formula  system  method  remark  result
amorphous indium gallium oxide with an atomic In:Ga ratio of 2:1  O atom (bonded to 2 In and 2 Ga; 3.41 Å from the defect) at an O vacancy holding one H (charge -1; as H on metal; the missing O was bonded to 1 In and 2 Ga; nearest metals In at 1.7 Å, Ga at 1.9 Å, Ga at 2.4 Å, In at 3.2 Å and Ga at 3.4 Å)  r²SCAN  such values missed their lab check; a learned potential made the glass; it may ionize in a larger cell; metals trap two of the electrons, and in HSE06 such forms are almost never as stable as charge +1  ¹⁷O C_Q 1.90 MHz; asymmetry ηQ of the quadrupole coupling tensor 0.83
amorphous indium gallium oxide with an atomic In:Ga ratio of 1:5  O atom (bonded to 3 Ga; 3.82 Å from the defect) at interstitial H (charge -1; as H on metal; nearest metals Ga at 1.9 Å, In at 1.9 Å, Ga at 3.0 Å, Ga at 3.2 Å and Ga at 3.5 Å)  HSE06 on r2SCAN geometries  such values missed their lab check; a learned potential made the glass; usually not the lowest form at this charge  ¹⁷O C_Q 4.94 MHz
amorphous gallium zinc oxide with an atomic Ga:Zn ratio of 2:1  O atom (bonded to 1 Ga and 2 Zn; 2.53 Å from the defect) at an O vacancy (charge 0; the missing O was bonded to 2 Ga and 1 Zn; nearest metals Ga at 1.4 Å, Ga at 1.7 Å, Zn at 2.3 Å, Ga at 3.1 Å and Ga at 3.1 Å)  HSE06 on r2SCAN geometries  such values missed their lab check; a learned potential made the glass  ¹⁷O C_Q 3.97 MHz
In-Ga-Zn oxide (amorphous, 3:1:1 metal atomic ratio)  O atom (bonded to 2 In and 1 Ga; 3.72 Å from the defect) at an O vacancy holding two H (charge 0; as two H on metals; the missing O was bonded to 3 In and 1 Zn; nearest metals In at 2.1 Å, In at 2.1 Å, Zn at 2.3 Å, In at 2.5 Å and Zn at 2.9 Å)  LAK on r2SCAN geometries  such values missed their lab check; a learned potential made the glass  ¹⁷O C_Q 5.66 MHz
amorphous gallium zinc oxide with an atomic Ga:Zn ratio of 1:2  O atom (neighbours Ga at 1.81 Å (which has 3 O), Ga at 1.85 Å (4 O), Zn at 1.92 Å (3 O); 2.54 Å from the defect) at an O vacancy (charge 0; the missing O was bonded to 3 Ga and 1 Zn; nearest metals Ga at 1.6 Å, Ga at 1.7 Å, Ga at 2.1 Å, Zn at 2.4 Å and Ga at 3.1 Å)  HSE06 on r2SCAN geometries  such values missed their lab check; a learned potential made the glass  ¹⁷O C_Q 6.13 MHz; asymmetry ηQ of the quadrupole coupling tensor 0.31
amorphous In-Zn oxide (In:Zn = 5:1)  O atom (bonded to 3 In and 1 Zn; 3.83 Å from the defect) at interstitial H (charge +1; as a hydroxyl; nearest metals In at 2.5 Å, In at 2.6 Å, In at 2.7 Å, In at 2.8 Å and In at 3.2 Å)  r²SCAN  such values missed their lab check; a learned potential made the glass  ¹⁷O C_Q 2.88 MHz; asymmetry ηQ of the quadrupole coupling tensor 0.72
In-Ga-Zn oxide (amorphous, 2:1:3 metal atomic ratio)  O atom (bonded to 2 In and 2 Zn at 1.95 to 2.20 Å), quenched structure 6, no defects  LAK on r2SCAN geometries  such values missed their lab check; a learned potential made the glass  ¹⁷O C_Q 1.53 MHz
In-Ga-Zn oxide (amorphous, 1:4:1 metal atomic ratio)  O atom (bonded to 3 Ga; 2.60 Å from the defect) at interstitial H (charge +1; as a hydroxyl; nearest metals Ga at 2.5 Å, Ga at 2.6 Å, Ga at 2.6 Å, Ga at 3.1 Å and Ga at 3.2 Å)  LAK on r2SCAN geometries  such values missed their lab check; a learned potential made the glass  ¹⁷O C_Q 5.87 MHz
amorphous indium zinc oxide with an atomic In:Zn ratio of 1:1  O atom (bonded to 1 In and 2 Zn; 2.63 Å from the defect) at an O vacancy with one H 2.2 Å away (charge -1; as H on metal; the missing O was bonded to 2 In and 1 Zn; the metals nearest to the vacant site are In at 1.6 Å, In at 1.8 Å, Zn at 2.3 Å, In at 3.2 Å and In at 3.3 Å)  LAK on r2SCAN geometries  such values missed their lab check; a learned potential made the glass; the structure isn't a minimum in HSE06; it may ionize in a larger cell; metals trap two of the electrons, and in HSE06 such forms are almost never as stable as charge +1  ¹⁷O C_Q 3.43 MHz
In-Ga-Zn oxide (amorphous, 2:3:1 metal atomic ratio)  O atom (bonded to 1 In and 2 Ga; 3.25 Å from the defect) at an O vacancy holding one H (charge -1; as H on metal; the missing O was bonded to 2 In and 2 Ga; nearest metals Ga at 1.8 Å, In at 2.4 Å, Ga at 2.5 Å, In at 3.1 Å and In at 3.3 Å)  HSE06 on r2SCAN geometries  such values missed their lab check; a learned potential made the glass; it may ionize in a larger cell; metals trap two of the electrons, and in HSE06 such forms are almost never as stable as charge +1  ¹⁷O C_Q 5.96 MHz
In-Ga-Zn oxide (amorphous, 1:3:6 metal atomic ratio)  O atom (bonded to 1 In and 2 Ga; 3.26 Å from the defect) at an O vacancy holding one H (charge +1; as H on metal; the missing O was bonded to 1 In, 1 Ga and 2 Zn; nearest metals Zn at 1.9 Å, Zn at 2.0 Å, Ga at 2.4 Å, In at 2.4 Å and Zn at 2.9 Å)  HSE06 on r2SCAN geometries  such values missed their lab check; a learned potential made the glass  ¹⁷O C_Q 4.74 MHz
amorphous indium gallium oxide with an atomic In:Ga ratio of 1:1  O atom (bonded to 1 In and 2 Ga; 3.89 Å from the defect) at interstitial H (charge +1; as a hydroxyl; nearest metals Ga at 2.5 Å, In at 2.6 Å, In at 2.9 Å, Ga at 3.1 Å and Ga at 3.2 Å)  r²SCAN  such values missed their lab check; a learned potential made the glass  ¹⁷O C_Q 4.60 MHz; asymmetry ηQ of the quadrupole coupling tensor 0.37
InGaZnO4 quenched into the amorphous state at 270 K ps⁻¹  O atom (bonded to 1 In, 1 Ga and 2 Zn; 3.86 Å from the defect) at an O vacancy with one H 2.3 Å away (charge -1; as H on metal; the missing O was bonded to 2 In and 2 Zn; the metals nearest to the vacant site are Zn at 1.6 Å, In at 1.8 Å, Zn at 1.9 Å, In at 2.3 Å and Ga at 3.4 Å)  r²SCAN  such values missed their lab check; a learned potential made the glass; it may ionize in a larger cell; metals trap two of the electrons, and in HSE06 such forms are almost never as stable as charge +1  ¹⁷O C_Q -1.45 MHz; asymmetry ηQ of the quadrupole coupling tensor 0.62
amorphous gallium zinc oxide with an atomic Ga:Zn ratio of 1:1  O atom (bonded to 2 Ga and 1 Zn; 3.18 Å from the defect) at an O vacancy (charge 0; the missing O was bonded to 1 Ga and 3 Zn; nearest metals Zn at 1.5 Å, Zn at 1.6 Å, Zn at 1.9 Å, Ga at 1.9 Å and Zn at 3.7 Å)  LAK on r2SCAN geometries  such values missed their lab check; a learned potential made the glass  ¹⁷O C_Q 5.67 MHz
amorphous In-Ga-Zn oxide (In:Ga:Zn = 4:1:1)  O atom (bonded to 3 In and 1 Ga; 3.32 Å from the defect) at an O vacancy (charge 0; the missing O was bonded to 3 In; nearest metals In at 1.5 Å, In at 2.3 Å, In at 2.8 Å, In at 3.8 Å and In at 3.9 Å)  HSE06 on r2SCAN geometries  such values missed their lab check; a learned potential made the glass; includes a lasting rearrangement of the glass  ¹⁷O C_Q -3.28 MHz
amorphous indium zinc oxide with an atomic In:Zn ratio of 1:2  O atom (bonded to 1 In and 3 Zn at 1.96 to 2.13 Å), quenched structure 7, no defects  LAK on r2SCAN geometries  such values missed their lab check; a learned potential made the glass  ¹⁷O C_Q 4.48 MHz